Simulation summary

Within PET-OMAD-S (machine-learned potential), MgLi4P2 (P42/mnm) is found to have a formation energy of -0.63 eV/atom.
cubic TaWMoRu (F4̄3m) was studied in LDA (remark: without LO-TO splitting), where its highest zone-center phonon equals 234 cm-1.
Within SevenNet-0 (machine-learned potential), tetragonal Mo₅IrAl₂ (P4̄m2) is found to have a shear modulus (Hill average) of 75.62 GPa, a Young's modulus (Hill average) of 206.3 GPa, an elastic constant C11 of 388.1 GPa, an elastic constant C12 of 179.7 GPa, an elastic constant C13 of 174.1 GPa and an elastic constant C33 of 456.2 GPa.
orthorhombic Mg₃Se₂Te (Imm2) was studied in HSE06, where its lowest optical phonon at the zone centre (negative if imaginary) equals 62.47 cm⁻¹.